DFT results

formula, space group, system, theory, remark, result
amorphous porous organosilicate (SiCOH) with a 2:3 molar ratio of methyl groups to silicon (Si₂₇C₁₈O₄₅H₅₄ structural model), -, "reaction Si-CH3 + CH3OH → Si-OCH3 + CH4 of one molecule with one Si-CH3 bond, at one 1.84 Å bond picked for a low transition state, with the attacked Si bonded to 3 O and 1 C, and the leaving C to 3 H and 1 Si at angles of 110°, 111° and 111° to the bond", r2SCAN on r2SCAN+rVV10 geometries, not checked against measurements; the glass is a bond-switching model, insertion energy of the intact molecule from the gas phase to a site beside the bond in the empty glass -0.30 eV
hydroxylated (001) face of anatase-phase TiO₂ bearing 4.7 terminal OH groups per square nanometer, -, "C atom (in C4H11O3Ti; bonded to 2 H, O and C; one of 2 alike) of the adsorbed product of the step O-Ti(OEt)3* + H2O → O-Ti(OH)(OEt)2* + EtOH (earlier: Ti(OEt)4 monomer binds at O-H and loses OEt as EtOH), coverage 0.78 per nm²", r2SCAN ΔSCF on r2SCAN+rVV10 geometries, "its lab check passed, but had no case like this; the real surface's full reconstruction is left out; the product may have lower forms", "C 1s BE (vs. E_vac of the adsorbate-free surface, one-point calibration to experiment) 291.53 eV"
ordered Hf₀.₅Zr₀.₅O₂, "Pc, #7", "La_{Zr}–F_{O}, polar orthorhombic phase, Hf and Zr in alternate (001) planes, charge 0, on the O site with 2 Zr at 2.04 to 2.16 Å and 1 Hf at 2.13 Å", DFT-r2SCAN, "such values missed their lab check, which had only other elements; the frozen core may make Hf's shifts 10 to 20% too large", initial-state Hf 4f core-level binding energy shift relative to the pristine crystal for an atom 2.9 Å from the defect center 0.12 eV
NiAl, "Pm3̄m, #221", "Bi dissolved, rich limits set by the pure elements or spontaneous vacancies, ignoring other compounds", RPBE on r2SCAN geometries, the same calculation in r2SCAN missed its lab check; may not be converged with the cell's size; this route is in doubt, "equilibrium activation energy Q for diffusion via Ni vacancies in the Ni-rich limit, measured from its lowest-energy site 5.58 eV; equilibrium activation energy for diffusion by the Ni vacancy mechanism, relative to its most stable site (Al-rich limit) 2.46 eV"
F-Si(110) surface with each top Si atom singly terminated, -, "etch step F2(g) → F (on the site's own Si and its neighbour Si) + F (on the site's own Si), with the surface's Si-Si (the named bond) parted (the first reaction of F2 near the Si-Si chain bond of (*Si)(*SiF)SiF2; once the site has reacted with 1 F2), 1.25 nm² cell", HSE06-D3(BJ)//r2SCAN+rVV10, "its k-points omit Γ, so the gap may be too wide", theoretical pre-reaction bandgap of the thin slab with surface states 2.45 eV; slab HOMO energy vs. vacuum before the reaction step -7.45 eV; vacuum-aligned LUMO level of the starting slab -4.99 eV; theoretical thin-slab band gap including surface states with the products adsorbed 2.44 eV
"tetragonal HfO₂:S (P42/nmc), 1.56% anion-site substitution", -, "stress-free, Hf32O63S cell", DFT (LDA), "the same calculation in r2SCAN+rVV10 missed its lab check; the tetragonal cell is distorted, and is tetragonal only on average", total energy relative to the ferroelectric orthorhombic phase (Pca21) 73.9 meV per formula unit
gas-phase proton-transfer reaction Sn(CH₃)₃(OH) + H₂O → Sn(CH₃)₂(OH)₂ + CH₄, -, -, ωB97M-V//ωB97X-D3(BJ), -, Eckart tunnelling factor κ at 100 °C for the highest TS 3.2; Eckart tunnelling factor κ at 200 °C for the highest TS 1.9; Eckart tunnelling factor κ at 300 °C for the highest TS 1.5; Eckart tunnelling factor κ at 400 °C for the highest TS 1.4
polar orthorhombic Hf₀.₅Zr₀.₅O₂ (space group Pca2_1) with 3.12% of the cations replaced by Sc and 1.56% of the anions replaced by F, -, "stress-free, one quasi-random Zr16Hf15ScO63F cell", r2SCAN+rVV10, -, mean Born charge of scandium 3.96 e; mean Born charge of hafnium 5.24 e; mean Born charge of zirconium 5.32 e; mean Born charge of oxygen -2.64 e; mean Born charge of fluorine -1.55 e